In2S3 (indium sulphide) in I41/amd, Ga_In (site 1 of 3), 1 in 16 by MACE-MPA-0 (machine-learned potential) => substitution energy 0.1 eV
Ca2AuGa in Amm2 by OFR2 => calculated band gap 0.0 eV
ordered W0.8Mo0.2S1.2Te0.8 in Cm, isolated sheet, 2 layers by r²SCAN+D3(BJ) => mean electron mass 0.62 m_e
MnAl3(100) surface in P42/mnm, 6.2 Å film by DFT (r2SCAN) => mean distance to the nearest neighbour 2.448 Å, distance between the film's outermost nuclei 5.402 Å, shortest distance between two atoms 2.366 Å
Mg4CdZnSe6 in P2/m, neutral Se vacancy (site 4 of 4), 24-atom cell by hybrid DFT (HSE06) => calculated gap between filled and empty levels 0.000 eV
MgScZn3(001) surface in Cmcm, 4.3 Å film by r²SCAN+rVV10 => work function 4.1 eV
ZrCoNiZn in F-43m, (110) surface, 4.2 Å film by DFT-PBEsol => work function 3.8 eV
Ti4InGeN2 in P-6m2 by r²SCAN+SOC => density of states within about 0.2 eV of the Fermi level 0.522 states/eV per atom
wolframite-type MgMoO4 in P2/c, (110) surface, 10.9 Å film by DFT (r2SCAN) => ionization energy 7.7 eV
BaNCOI in Pnma, P_C, 1 in 8 by hybrid DFT (HSE06) => calculated widest gap near the Fermi level 1.921 eV, calculated gap between filled and empty levels 1.603 eV, net spin moment of the cell 1 μB, largest spin moment on one atom 0.212 μB
IrAl2 in P-62m, (10-10) surface, 12.3 Å film by DFT (r2SCAN) => work function 4.7 eV
AmSb (americium antimonide) in R-3m, Pb_Sb, 1 in 14 by DFT-PBEsol => substitution energy 1.4 eV
Ti3Pt3Ge2Si in P-62m by hybrid DFT (HSE06) (remark: doubtful: it includes the strain energy of another functional's geometry) => energy of formation -0.9 eV/atom
Mg2Nb2O7(010) surface in C2/m, 4.4 Å film by DFT-PBEsol => surface energy 0.8 J/m2
Zr3TaWC5 in R3m, Hf_Zr (site 3 of 3), 1 in 12 by DFT (r2SCAN) (remark: doubtful: the result may have an error that comes from the set-up or the analysis) => substitution energy -0.5 eV
scheelite-type lutetium orthovanadate in I41/a by hybrid DFT (HSE06) => lattice constant a 4.970 Å, lattice constant c 11.05 Å, density 7.053 g/cm³, mean distance to the nearest neighbour 1.810 Å, shortest distance between two atoms 1.710 Å; vs experiment: LuVO4 (zircon type, I41/amd): density = 6.23 g/cm³
ordered TaW0.5Mo0.5C2 in P3m1, Hf_Ta (site 1 of 2), 1 in 8 by PET-MAD-S 1.6 (machine-learned potential) => substitution energy 0.1 eV
Ir2Co, (110)-oriented slab, about 9 Å thick ({100} on the underlying cubic axes), with Rh for the outermost Co by DFT (r2SCAN) (remark: doubtful) => work function 5.3 eV
Ga2BN3(100) surface in Imm2, 7.4 Å film by DFT-PBEsol => ionization energy 5.4 eV
In4Al2N5As in Cm, Zn_Al (4-fold site), 1 in 6 by DFT (LDA) => density of states within about 0.4 eV of the Fermi level 0.042 states/eV per atom
Ti5Fe4Ga in P4/mmm by DFT-PBEsol => bulk modulus 184 GPa
Ge4C in C2/m by PET-OMat-S (machine-learned potential) => bulk modulus 81 GPa
orthorhombic CaGe2O5, Au_Ge (6-fold site), 1 in 8 by hybrid DFT (HSE06) => calculated widest gap near the Fermi level 1.728 eV, calculated gap between filled and empty levels 1.728 eV, net spin moment of the cell 1 μB, largest spin moment on one atom 0.365 μB
Sc2Pt11AuIn2 in I4/mmm by vdW-DF2 => volume 18 Å³/atom
Hf2TiGe2 in P4/mbm by HISS => volume 18 Å³/atom
Ta2NbCN2 in P3m1 by DFT (r2SCAN) => lattice constant a 2.976 Å, lattice constant c 8.616 Å
Cu2Ge3O8(100) surface in C2/m, 14.4 Å film by DFT-PBEsol (remark: not the ground state) => largest spin moment on one atom 0.646 μB
Mg2RhAu(110) surface in Fm-3m, 8.9 Å film by MS1 (remark: doubtful: it includes the strain energy of another functional's geometry) => surface energy 1.3 J/m2
Li2BiSbTe4 in P2/m, F_i (q = 0), 32-atom cell, from the pure elements by DFT-PBEsol => defect formation energy -2.3 eV
Cs2CuMnCl6 in I4/mmm, (100) surface, 14.4 Å film by DFT (r2SCAN) => surface energy 0.2 J/m2
MgTiIrPt in I-4m2, Pd substituting for Pt, 1 in 8 by r²SCAN+rVV10 (remark: doubtful: the average over energy may be far from the value at the Fermi level itself, and can even change the other way) => density of states within about 0.4 eV of the Fermi level 0.330 states/eV per atom
ordered In1.5Ga0.5AlN2P in C2 by SevenNet-l3i5 (machine-learned potential) => bulk modulus 106 GPa